Formula	Symmetry	System	Method	Remark	ΔE_sub [eV]
Sc3SnO	Pm-3m	H substituting for O, 1 in 8	SevenNet-0 (machine-learned potential)	-	5.4
monoclinic ZnCuP2O7	C2, no. 5	substitutional N impurity at the O site (N(O)) (site 1 of 4), 1 in 28	DFT (r2SCAN)	-	4.4
orthorhombic Al5Cu2NiIr2	Amm2, no. 38	substitutional Cd impurity at the Al site (Cd(Al)) (next to 6 Al, 6 Cu and 2 Ni), 1 in 20	hybrid DFT (HSE06)	doubtful: it includes the strain energy of another functional's geometry	0.7
AlTa3C2 MAX phase	-	substitutional Pt impurity at the Al site (Pt(Al)), 1 in 8	r²SCAN+SOC	doubtful: it includes the strain energy of another functional's geometry	0.5
monoclinic NaC2O2	P21/c, no. 14	substitutional Ca impurity at the Na site (Ca(Na)), 1 in 8	SevenNet-l3i5+D3(BJ) (machine-learned potential)	-	-2.4
Hf5Ga2Sb	Fmmm	Sn substituting for Sb, 1 in 4	OFR2	doubtful: it includes the strain energy of another functional's geometry	0.5
tetragonal Sn2Rh	I4/mcm, no. 140	substitutional Ag impurity at the Rh site (Ag(Rh)), 1 in 8	N12	doubtful	1.6
tetragonal Pd6MoMg	P4/mmm, no. 123	substitutional Cu impurity at the Pd site (Cu(Pd)) (next to 4 Mo and 8 Pd), 1 in 24	SevenNet-l3i5 (machine-learned potential)	-	0.2
chalcopyrite CuGaTe2	I-42d	As substituting for Ga, 1 in 8	optB88-vdW	doubtful: it includes the strain energy of another functional's geometry	1.6
Sn2Mo2S7Te	Cm	Se substituting for S (site 4 of 5), 1 in 28	r²SCAN-L	doubtful: it includes the strain energy of another functional's geometry	0.3
tetragonal Zn4NiRh2	I4/mmm, no. 139	substitutional Al impurity at the Zn site (Al(Zn)), 1 in 16	hybrid DFT (HSE06)	doubtful: it includes the strain energy of another functional's geometry	-1.2
L12 Pd3Fe	-	substitutional Ca impurity at the Pd site (Ca(Pd)), 1 in 24	MACE-MPA-0 (machine-learned potential)	-	-0.1